B2 BeRh by DFT-PBEsol => bulk modulus 229 GPa